Calculated properties

1. 4H-SiC, Ti–O complex (Ti_Si–Oᵢ), 4H host, defect with charge -2 and Cs point-group symmetry: DFT-r2SCAN mean distance from O to 3 Si neighbours (for the defect's O) 1.788 Å, net spin moment 0 μB